Computed values

The etch step (*O)3SiCl + HCl(g) → (*O)2SiCl2 + *OH (HCl breaking the Si-O back bond) on α-cristobalite SiO2(101) with 4.9 Cl per nm² (1.63 nm² cell) was studied in RPBE//r2SCAN+rVV10 (remark: r2SCAN+rVV10 missed its lab check on barriers), where its forward barrier from the adsorbed state equals 1.71 eV, its E$_{TS}$ (relative to separated reactants) equals 1.92 eV, its reverse barrier height equals 0.55 eV and its overall activation energy (maximum energy increase from any state to any subsequent state) equals 1.92 eV. The reaction Ga-N-H* + Ti(NMe2)4 → Ga-N-Ti(NMe2)3* + HNMe2 (next cycle's ligand exchange; following N-H* + GaMe3 → N-GaMe2* + CH4 and then N-GaMe2* + NH3 → N-GaMe(NH2)* + CH4 and then N-GaMe(NH2)* + NH3 → N-Ga(NH2)2* + CH4; the grafted Ga is bonded to one N and one NH2 of the surface) on β-phase Si$_3$N$_4$(0001) at coverages of 6.0 NH$_2$ nm⁻² and 6.0 NH nm⁻² (slab area 1.50 nm² per cell) was studied in RPBE//r2SCAN+rVV10 (remark: r2SCAN+rVV10 missed its lab check on barriers), where its forward barrier from the adsorbed state equals 0.86 eV, its energy of the transition state with respect to the infinitely separated reactants equals 1.79 eV, its reverse barrier from the adsorbed products equals 0.72 eV and its overall ΔE‡ including the desorption step (greatest rise from any state to any that follows it) equals 1.79 eV.